DFT results

Within HSE06 hybrid DFT, a Si vacancy with added H near the interface of pseudomorphic Si0.75Ge0.25 on Si(001) (located in Si, interface 1 at a distance of 3.4 Å) (remark: one site in one model; not checked against measurements) is found to have a binding energy (positive if bound) relative to interstitial H 6.8 Å into the Si (Fermi level at the CBM of Si0.75Ge0.25) of 1.69 eV.